Simulation summary

- MoGaSi (space group P3212, trigonal), (0001) surface, film thickness 8.8 Å: PBE workfunction 4.08 eV
- MoReS4 (space group Pmmn, orthorhombic), 2D form, 4-layer-thick film: PBE+D3(BJ) workfunction 4.40 eV